formula, system, method, remark, standard deviation of the initial-state Al 2p core-level shift across atoms [eV]
Mo/a-Al₂O₃/Mo junction with (110)-oriented electrodes, mean line of the regular Al atoms 3 to 5.5 Å from the metal in the amorphous Al2O3 in a stack, PBEsol on r2SCAN geometries, "one small model of the interface; the stack has a lower, rebuilt form; the frozen core made Al's shifts 12% off in test molecules", 0.25